First-principles data

With r²SCAN, we obtain for Ba$_4$Zn$_3$In (space group I4/mmm) an elastic stiffness constant C$_{11}$ of 45.5 GPa, an elastic stiffness constant C$_{12}$ of 8.2 GPa, an elastic stiffness constant C$_{13}$ of 15.4 GPa, an elastic stiffness constant C$_{33}$ of 39.1 GPa, an elastic stiffness constant C$_{44}$ of 18.4 GPa and an elastic stiffness constant C$_{66}$ of 12.2 GPa. With r2SCAN+U, we obtain for Ba$_2$NpTaO$_6$ (space group C2/m) an average Ba Bader charge of 1.57 e, an average Np Bader charge of 2.13 e, an average Ta Bader charge of 2.97 e and an average O Bader charge of -1.38 e. With r2SCAN+rVV10, we obtain for Sr4BiSbO (space group I4mm) an effective mass of electrons of 0.26 m0. With r²SCAN, we obtain for La2MnPt9 (space group P4/mmm) a cell volume per atom of 17.5 A^3/atom. Calculations on PtAu2Sn6 (space group P-31m) with r²SCAN yield an absorptive part of the interband relative permittivity at 0.5 eV of 104, an absorptive part of the interband relative permittivity at 0.75 eV of 76, an absorptive part of the interband relative permittivity at 1 eV of 56, an absorptive part of the interband relative permittivity at 1.25 eV of 42, an absorptive part of the interband relative permittivity at 1.5 eV of 34 and an absorptive part of the interband relative permittivity at 2 eV of 27. With r²SCAN, we obtain for Mg$_{12}$In$_3$Al (space group P4/mmm) a real part of the relative permittivity at 633 nm of -28 and an ε″(633 nm) of 16. With r2SCAN+rVV10, we obtain for CoAu2(CN)8·8H2O (space group P-1) an electron density-of-states effective mass of 11 m0, a N$_C$ (300 K) of 8.9e+20 per cm³, an energy of the next same-spin conduction band above the lowest conduction band of 0.15 eV, an energy separation to the opposite-spin conduction band minimum of 0.25 eV, a hole effective mass of 19 m0 and a m$_{dh}$* of 12 m0. With r²SCAN, we obtain for ScHf$_4$C$_3$N$_2$ (space group R$\bar{3}$m) a spectral width of the indefinite-permittivity range of 0.00 eV and a ⟨ε$_2$^inter⟩ (800–2500 nm) of 11. Calculations on NaSO$_2$ (space group P2/c) with r²SCAN yield an average volume of sodium atoms by Bader partitioning of 8.6 Å^3, an average volume of sulfur atoms by Bader partitioning of 16.2 Å^3 and an average volume of oxygen atoms by Bader partitioning of 17.2 Å^3. Calculations on Y3Mg3Pt2Au (space group P-62m) with r²SCAN yield an absorption cross section per unit volume of a small sphere in water from 400 to 700 nm of 22 μm²/μm³ and an absorption cross section per unit volume of a small sphere in water from 700 to 1350 nm of 6.6 μm²/μm³. With r²SCAN, we obtain for Mn3Au7 (space group C2/m) an average Mn Bader charge of 1.03 e and an average Au Bader charge of -0.44 e. With r²SCAN, we obtain for La2IrAu3Ga4 (space group P-4m2) a calculated bandgap of 0.00 eV. With r²SCAN, we obtain for Ti4WIr3 (space group P4/mmm) an optical reflectivity R at 450 nm of 50 %, an optical reflectivity R at 550 nm of 53 %, an optical reflectivity R at 633 nm of 55 % and an optical reflectivity R at 650 nm of 56 %. With r2SCAN+rVV10, we obtain for K$_5$CuPoO$_2$ (space group P4/mmm) an average volume of potassium atoms by Bader partitioning of 22.9 Å^3, an average volume of copper atoms by Bader partitioning of 30.1 Å^3, an average volume of polonium atoms by Bader partitioning of 64.5 Å^3 and an average volume of oxygen atoms by Bader partitioning of 18.4 Å^3. Calculations on NaSr$_3$RhO$_6$ (space group R$\bar{3}$c) with r²SCAN yield an average volume of sodium atoms by Bader partitioning of 7.9 Å^3, an average volume of strontium atoms by Bader partitioning of 16.3 Å^3, an average volume of rhodium atoms by Bader partitioning of 10.0 Å^3 and an average volume of oxygen atoms by Bader partitioning of 14.4 Å^3. With r²SCAN, we obtain for TaNi2Pt8 (space group C2/m) an average volume of tantalum atoms by Bader partitioning of 11.3 Å^3, an average volume of nickel atoms by Bader partitioning of 10.4 Å^3 and an average volume of platinum atoms by Bader partitioning of 16.3 Å^3.